Calculated properties

Task: estimate the DFT (r2SCAN) result for Y₈CP₃Se₄ (R3̄m).
Answer: mean imaginary part of the interband dielectric function from 800 to 2500 nm 3.5